crystal, symmetry, system, functional, remark, result
Zn2TiGeO6, "R3, rhombohedral", -, optB88-vdW, -, conduction-band effective mass 1.33 m_e
ScGa5N6, "P-4m2, tetragonal", -, PBEsol, without LO-TO splitting, top zone-centre optical mode 722 1/cm
Al6PSb5, "Pmm2, orthorhombic", -, PBEsol, -, softest optical mode frequency at q = 0 (negative if unstable) 48.34 1/cm
WPdCo, "Cmcm, orthorhombic", -, RPA@r2SCAN, -, formation energy 0.02 eV per atom
Pt3S8, "R-3, rhombohedral", -, r2SCAN-L, -, density of states within about 0.4 eV of the Fermi energy 0.489 states/eV per atom
Fe2Co, I4/mmm, at 12 GPa, HSE06, -, volume per atom 11.2 Å^3/atom
MgHg2Zn3Te6, "P3m1, trigonal", -, r²SCAN, without LO-TO splitting, top zone-centre optical mode 275 1/cm
PbHg2ZnS4, "I-42m, tetragonal", in the unit cell of CdHg2ZnS4, PET-OMAD-S (machine-learned potential), -, softest optical mode frequency at q = 0 (negative if unstable) -28.89 1/cm